Computed values

Within r²SCAN, the 10 O atoms (those within 4 Å of the defect) at an O vacancy (charge +2; the missing O was bonded to 1 In and 2 Ga; nearest metals In at 2.0 Å, Ga at 2.7 Å, Ga at 3.0 Å, Ga at 3.2 Å and Ga at 3.7 Å) in InGaZnO4 (amorphous, low density, 4.75 g/cm³) (remark: not checked against measurements; a learned potential made the glass; includes a lasting rearrangement of the glass; without the cell's charged background, about 0.2 eV higher per unit of positive charge) is found to have an average initial-state O 1s BE shift vs. the same atoms in the defect-free cell of -0.05 eV.

Within PBE0-D3(BJ)//ωB97X-D3(BJ), gaseous RhCl2(OH)⁺ (doublet, cation of: dichloro(hydroxo)rhodium) is found to have a ΔE_elec (quartet − doublet) of 0.10 eV.

Rh cluster with 6 atoms on Cu(111) (most stable structure located, not reacted with the substrate) was studied in PBEsol (remark: the same calculation in r2SCAN+rVV10 missed its lab check; the program warned about an electronic state), where its energy required to detach a single atom from the cluster onto the bare surface as an isolated adatom equals 1.93 eV.

Within PBE0-D3(BJ) on r2SCAN+rVV10 geometries, the reaction Si-O + HCl → Si-Cl + H-O of one molecule with one Si-O bond in organosilica glass (SiCOH) with Si:CH3 = 3:1 (model composition Si30C10O55H30) (a single typical 1.62 Å bond between the attacked Si (bound to 4 O) and the leaving O (bound to 2 Si, bond angle 137°)) (remark: barely checked against measurements; the glass is a bond-switching model; probably about 0.2 eV too low, to judge by coupled cluster on molecules; the highest of 2 saddles; a higher saddle may lie on the way) is found to have an ETS (vs. free gas + empty glass) of 1.33 eV and an E_act with respect to the molecule's most favorable state next to the bond of 1.46 eV.